First-principles data

At the TASK on r²SCAN geometries level, bulk InAs (F-43m) in which 3.12% of the arsenic sites are occupied by tin (impurity density 5.6×10²⁰ cm⁻³) (periodic doping, neutral charge state, lattice vectors held at pristine r2SCAN+rVV10 values, SOC off) (remark: the same calculation in HSE06 missed its lab check) shows a rise of the absorption edge (undoped host with as many holes in rigid bands) of 0.365 eV, an optical effective mass (undoped host with as many holes in rigid bands) of 0.460 m_e and a unscreened plasma energy (undoped host with as many holes in rigid bands) of 1.29 eV.